{"compound": "Sc5ZrIn4", "space_group": "P4/mmm", "method": "SevenNet-l3i5 (machine-learned potential)", "remark": "doubtful: it relaxed to a cell whose proportions differ from the given one's by over 8%", "mean atomic volume [Å3/atom]": 23.2}
{"compound": "CaPd2In7", "space_group": "I4/mmm", "system": "neutral Ca-on-Pd antisite, 30-atom cell, from the pure elements", "method": "r²SCAN+D3(BJ)", "energy of formation [eV]": 2.35}
{"compound": "La2O6W", "space_group": "P21/c", "system": "Cl substitutional on O (ClO) (site 2 of 3), 8.33% Cl", "method": "PBEsol", "M_tot per cell [μ_B]": 1}
{"compound": "Bi2Cs5Cu", "space_group": "R-3m", "method": "HSE06", "cell parameter a [angstrom]": 6.593, "c-axis length [angstrom]": 30.41, "mass density [g/cc]": 4.987, "average distance from each atom to its closest neighbor [angstrom]": 3.441, "average distance from Cs to its 8 nearest neighbors [angstrom]": 4.073}
{"compound": "Re5Ta2", "space_group": "C2/m", "method": "HSE06", "calculated energy band gap [eV]": 0.00}
{"compound": "BeSSe3Zn3", "space_group": "R3m", "method": "PET-MAD-S 1.6 (machine-learned potential)", "B0 [GPa]": 67}
{"compound": "P2PdRhSr(100) surface", "space_group": "I-4m2", "system": "6.2 Å film", "method": "r²SCAN+rVV10", "D(E) averaged from about 0.2 eV below to about 0.2 eV above EF [states/eV per atom]": 0.497}
{"compound": "YPt2Al", "space_group": "R-3m", "system": "(11-20) surface, 6.5 Å film", "method": "optB88-vdW", "D(E) averaged from about 0.2 eV below to about 0.2 eV above EF [states/eV per atom]": 0.478}
{"compound": "Ge2N4Si", "space_group": "I-42d", "system": "Al substitutional on Ge (AlGe), 25% Al", "method": "PBEsol+D3(BJ)", "calculated largest gap near EF [eV]": 2.461, "calculated ε(lowest unoccupied) − ε(highest occupied) [eV]": 0.000}
{"compound": "MgCu2SnSe4", "space_group": "I-4", "method": "r²SCANh", "calculated ε(lowest unoccupied) − ε(highest occupied) [eV]": 0.949}
{"compound": "Sc2Nb2BiAs", "space_group": "Cmcm", "method": "r2SCAN", "formation enthalpy [eV/atom]": -0.65}
{"compound": "Cu3Pt4W", "space_group": "I4/mmm", "method": "r2SCAN", "formation enthalpy [eV/atom]": -0.20}
{"compound": "Mg3Rh2Y3Zn", "space_group": "P31m", "system": "Lu substitutional on Y (LuY), 1 in 9", "method": "r2SCAN", "D(E) averaged from about 0.4 eV below to about 0.4 eV above EF [states/eV per atom]": 0.609}
{"compound": "Sb2VZr6", "space_group": "P31m", "system": "neutral vacancy on the Zr sublattice (v_Zr) (11-fold site), 27-atom cell", "method": "MS1", "remark": "doubtful: the average over energy may be far from the value at the Fermi level itself, and can even change the other way", "D(E) averaged from about 0.4 eV below to about 0.4 eV above EF [states/eV per atom]": 0.915}
{"compound": "Co7Ni5", "space_group": "Pmm2", "method": "PBEsol", "D(E) averaged from about 0.4 eV below to about 0.4 eV above EF [states/eV per atom]": 1.137, "spin polarization ratio near the Fermi energy [%]": -62.43, "largest on-site spin moment [μ_B]": 1.699}
{"compound": "Co2Fe2Ni(100) surface", "space_group": "I4mm", "system": "7.4 Å film", "method": "vdW-DF-cx", "magnetization M [Bohr magnetons per atom]": 1.84}
{"compound": "AgBaMg", "system": "film, in (001) orientation,, about 9 Å thick (on the ordered crystal's own axes), with Sr for the outermost Ba", "method": "PBEsol", "remark": "doubtful", "D(E) averaged from about 0.2 eV below to about 0.2 eV above EF [states/eV per atom]": 0.664}
{"compound": "BrHIn(010) surface", "space_group": "C2/m", "system": "13.1 Å film", "method": "TM", "IP [eV]": 5.38}
{"compound": "CrMoN4W2", "space_group": "P-6m2", "method": "r2SCAN", "mean atomic volume [Å3/atom]": 9.6}
{"compound": "S2Sb6Se4Te3", "space_group": "P1", "system": "neutral vacancy on the Se sublattice (VSe) (site 1 of 4), 30-atom cell, from the pure elements", "method": "PBEsol+D3(BJ)", "remark": "doubtful: it includes the strain energy of another functional's geometry", "energy of formation [eV]": 2.25}
{"compound": "MgSe3Y2", "system": "film, in (001) orientation,, about 9 Å thick (on the ordered crystal's own axes), with Lu for the outermost Y", "method": "r2SCAN", "D(E) averaged from about 0.2 eV below to about 0.2 eV above EF [states/eV per atom]": 0.581}
{"compound": "Hf2N4VZr", "space_group": "R3m", "method": "PBEsol", "remark": "without LO-TO splitting", "highest optical phonon frequency at Γ [cm-1]": 555}
{"compound": "C4Ta2WZr(100) surface", "space_group": "I-4m2", "system": "8.9 Å film", "method": "HSE06", "calculated energy band gap [eV]": 0.00}
{"compound": "ScGaMgO4", "space_group": "R3m", "system": "Li substituting for Mg, 1 in 4", "method": "BLYP", "remark": "doubtful: it includes the strain energy of another functional's geometry", "substitution energy E_sub [eV]": 3.65}